Simulation summary

Ni9CdInSnN3 (P3m1), (01-11)-oriented surface by PET-MAD, on structures that it relaxed and DFT didn't (remark: on the Ni3CdInSn side of (01−11), with the saddle 0.41 eV below the gas) → dissociative adsorption barrier of gas-phase H2 (MLIP, on MLIP-relaxed structures) 0.00 eV
CoGa2 (P4/mmm), (100)-oriented surface by PET-MAD, on structures that it relaxed and DFT didn't (remark: on (100), with the saddle 0.09 eV below the gas) → dissociative adsorption barrier of gas-phase H2 (MLIP, on MLIP-relaxed structures) 0.00 eV
MgNiSi (P4/nmm), (001) surface by PET-MAD, on structures that it relaxed and DFT didn't (remark: on (001), nearest to Mg and Si) → dissociative adsorption barrier of gas-phase H2 (MLIP, on MLIP-relaxed structures) 0.62 eV, dissociation barrier of adsorbed H2 (MLIP, on MLIP-relaxed structures) 0.70 eV, H2 dissociation TS energy from a machine-learning potential on structures it optimized 0.62 eV, co-adsorption energy of neighbouring H2 fragments from a machine-learning interatomic potential at its own optimised geometries 0.13 eV
PtCd (P4/mmm), (101) surface by PET-MAD, on structures that it relaxed and DFT didn't (remark: on (101)) → dissociative adsorption barrier of gas-phase H2 (MLIP, on MLIP-relaxed structures) 0.00 eV
Li2Mg5Ti3O5N3F2 (P4/mmm), (001)-oriented surface by PET-MAD, on structures that it relaxed and DFT didn't (remark: on the MgO side of (001), next to Mg) → dissociative adsorption barrier of gas-phase H2 (MLIP, on MLIP-relaxed structures) 2.44 eV, H2 dissociation TS energy from a machine-learning potential on structures it optimized 2.44 eV, co-adsorption energy of neighbouring H2 fragments from a machine-learning interatomic potential at its own optimised geometries 2.32 eV
BaLa2MnO5 (I4/mcm), (102)-oriented surface by PET-MAD, on structures that it relaxed and DFT didn't (remark: on (102), nearest to Mn) → dissociative adsorption barrier of gas-phase H2 (MLIP, on MLIP-relaxed structures) 0.23 eV
RbRa27In24OSe19 (Cm), (001) surface by PET-MAD, on structures that it relaxed and DFT didn't (remark: on the Ra2Se side of (001), nearest to O and Ra) → dissociative adsorption barrier of gas-phase H2 (MLIP, on MLIP-relaxed structures) 0.00 eV, dissociation barrier of adsorbed H2 (MLIP, on MLIP-relaxed structures) 0.10 eV, H2 dissociation TS energy from a machine-learning potential on structures it optimized 0.00 eV
Ti3Re2AuHg (Cmmm), (010) surface by PET-MAD, on structures that it relaxed and DFT didn't (remark: on (010), nearest to Au) → dissociative adsorption barrier of gas-phase H2 (MLIP, on MLIP-relaxed structures) 0.76 eV, H2 dissociation TS energy from a machine-learning potential on structures it optimized 0.76 eV
Rh5IrSe8 (P2/m), (100)-oriented surface by PET-MAD, on structures that it relaxed and DFT didn't (remark: on the Rh2IrSe4 side of (100)) → dissociative adsorption barrier of gas-phase H2 (MLIP, on MLIP-relaxed structures) 0.00 eV
NiIrGe2 (P21/m), (011)-oriented surface by PET-MAD, on structures that it relaxed and DFT didn't (remark: on (011), next to Ir and Ni) → dissociative adsorption barrier of gas-phase H2 (MLIP, on MLIP-relaxed structures) 0.20 eV, H2 dissociation TS energy from a machine-learning potential on structures it optimized 0.20 eV
Na3PtAg2Sn3 (P-62m), (10-10) surface by PET-MAD, on structures that it relaxed and DFT didn't (remark: on (10−10), next to Ag, Na and Sn) → dissociative adsorption barrier of gas-phase H2 (MLIP, on MLIP-relaxed structures) 0.60 eV, H2 dissociation TS energy from a machine-learning potential on structures it optimized 0.60 eV
Sc5As4Se (Immm), (010)-oriented surface by PET-MAD, on structures that it relaxed and DFT didn't (remark: on (010), next to As and Sc) → dissociative adsorption barrier of gas-phase H2 (MLIP, on MLIP-relaxed structures) 1.17 eV, dissociation barrier of adsorbed H2 (MLIP, on MLIP-relaxed structures) 1.38 eV, H2 dissociation TS energy from a machine-learning potential on structures it optimized 1.17 eV, co-adsorption energy of neighbouring H2 fragments from a machine-learning interatomic potential at its own optimised geometries 1.16 eV
CaNi35Zn44 (P-1), (001)-oriented surface by PET-MAD, on structures that it relaxed and DFT didn't (remark: on the second side of (001), next to Ca and Zn) → dissociative adsorption barrier of gas-phase H2 (MLIP, on MLIP-relaxed structures) 0.76 eV, H2 dissociation TS energy from a machine-learning potential on structures it optimized 0.76 eV, co-adsorption energy of neighbouring H2 fragments from a machine-learning interatomic potential at its own optimised geometries -0.52 eV
marcasite-type nickel diantimonide, (101)-oriented surface by PET-MAD, on structures that it relaxed and DFT didn't (remark: on (101), nearest to Ni) → dissociative adsorption barrier of gas-phase H2 (MLIP, on MLIP-relaxed structures) 0.49 eV, H2 dissociation TS energy from a machine-learning potential on structures it optimized 0.49 eV, co-adsorption energy of neighbouring H2 fragments from a machine-learning interatomic potential at its own optimised geometries 0.48 eV